Simulation summary

* V2CrCl6 [P-1]: r²SCAN+U+rVV10 magnetic moment per atom 0.00 μ_B/atom
* NiLaC [P4_2/mmc]: r2SCAN reflectance at 450 nm 42 %, reflectance at 550 nm 45 %, reflectance at 633 nm 42 %, reflectance at 650 nm 42 %
* GaAu4Sr2Ge3 [P-4m2]: r2SCAN avg. Bader vol. (Sr) 18.8 Å^3, avg. Bader vol. (Au) 25.5 Å^3, avg. Bader vol. (Ga) 17.0 Å^3, avg. Bader vol. (Ge) 19.1 Å^3
* Mg12Ba2Si7 [P-3]: r2SCAN stiffness matrix element C11 116 GPa, stiffness matrix element C12 26.9 GPa, stiffness matrix element C13 20.7 GPa, stiffness matrix element C33 109 GPa, stiffness matrix element C44 40.4 GPa, stiffness matrix element C14 -1.1 GPa
* Ca2Cs3F7 [I4/mmm]: r2SCAN electron effective mass 0.54 m_e
* Ru3NiZr4 [Pmmm]: r2SCAN stiffness matrix element C44 74.8 GPa, stiffness matrix element C55 64.7 GPa, stiffness matrix element C66 65.2 GPa
* AcYK2Se4 [P2/m]: r²SCAN+rVV10 ΔEf -2.06 eV per atom
* La4AlSi3 [Pmm2]: r2SCAN incompressibility 63 GPa
* SnPtCoSc [F-43m]: r²SCAN+SOC net spin magnetization 0.34 T
* ordered inverse spinel MnMg2O4: r²SCAN+U 3d-projected electron count per Mn site in the occupied bands 4.8, manganese 3d band centre (filled states only, valence band top at zero) -3.51 eV, 2p-projected electron count per O site in the occupied bands 5.2, oxygen 2p band centre (filled states only, valence band top at zero) -2.19 eV
* C18H8Cl2CuI2N2O2 [P2_1/c]: r²SCAN+rVV10 calculated Eg (direct) 1.49 eV, calculated fundamental gap including spin–orbit effects 1.48 eV
* Sn3AsP2 [I4/mmm]: r2SCAN avg. Bader vol. (Sn) 20.4 Å^3, avg. Bader vol. (As) 24.6 Å^3, avg. Bader vol. (P) 23.8 Å^3
* Pa4NpO10 [R-3m]: r2SCAN magnetic moment per atom 0.47 μ_B/atom
* CoFeP4 [P2/m]: r2SCAN EFG tensor eigenvalue Vzz for Fe 6.62 ×10²¹ V/m², EFG asymmetry (Fe) 0.92, EFG tensor eigenvalue Vzz for Co -7.85 ×10²¹ V/m², EFG asymmetry (Co) 0.96, magnitude of CQ(Co) 79.7 MHz, maximum cobalt nuclear quadrupole resonance (NQR) frequency 15.4 MHz
* cubic Laves phase PuNi2 [Fd-3m]: r2SCAN free-carrier plasma frequency 1.48 eV, root-mean-square Fermi velocity 1.75 ×10⁵ m/s, λ × ρ0 44.2 ×10⁻¹⁶ Ω m²
* MnCrCaC2 [I-4m2]: r2SCAN fractional change in magnetic moment per fractional change in volume 0.61, bulk modulus 102 GPa